Simulation summary

Ba2O6TaTi [P4/mmm, #123], biaxial ε∥ = +1%, (001) plane; DFT-PBE; a-axis length: 4.120 Å; cell length c: 8.128 Å; ρ_calc: 7.215 g/cm^3; average nearest-neighbor distance ⟨dNN⟩: 2.196 Å; minimum first-shell distance around Ta: 2.008 Å; longest center-to-vertex distance in the Ta coordination polyhedron: 2.060 Å
Ba4AlGa3Si4H4 [P3m1], on the lattice of Sr4AlGa3Si4H4; MACE-MPA-0 (machine-learned potential) (remark: without LO-TO splitting); highest optical phonon frequency at Γ: 1254 cm⁻¹
CsPbBr2Cl [P4/mmm], +2% biaxial strain in the (110) plane, other dimensions held; DFT-HSE06; calculated band gap Eg: 2.10 eV; vs lab value: unstrained CsPbBr2Cl (phase not stated): band gap = 2.57 eV (polycrystal)
AlAs2Ga2Sb [P3m1, #156], -3% uniaxial deformation along [11-20]; DFT-r2SCAN; strain-induced change in total energy: 7.433 meV per atom; uniaxial normal stress (compression negative): -3.203 GPa
HfSn3O8 [P2/m]; DFT-PBE; hole effective mass (harmonic mean over directions): 1.640 m0
CdMgSe2 [R3m, #160]; MACE-MPA-0 (machine-learned potential); volume per atom: 28.7 Å^3/atom
CO8Si2Sn [Immm, #71]; DFT-PBE; calculated band gap Eg: 2.31 eV
Ge2MoSi2Ti3 [Pmm2, #25]; DFT-PBEsol; electronic density of states near the Fermi level (within about 0.2 eV): 0.513 states/eV per atom
ZrTiO4 (zirconium titanate) [I-4m2, #119], biaxial ε∥ = -1%, (001) plane; MACE-MPA-0+D3(BJ) (machine-learned potential); lowest optical-branch frequency at the BZ center (negative for an imaginary mode): -110.4 cm⁻¹
MoS4W [P-6m2, #187], [1-100] axis strained by +2%, remaining dimensions unchanged; PBE0@PBE; calculated minimum vertical band gap: 2.796 eV; vs lab value: unstrained Mo0.5W0.5S2 (alloy, P63/mmc): smallest direct gap = 1.86 eV (300 K, A exciton transition energy, exciton binding not added)
HfSn2GeO8 [Cmm2], +1.5% uniaxial strain along [100]; MACE-MPA-0 (machine-learned potential); volume per atom: 11.9 Å^3/atom
CdPbSeTe [P-6m2, #187]; TPSS; electronic density of states near the Fermi level (within about 0.2 eV): 0.041 states/eV per atom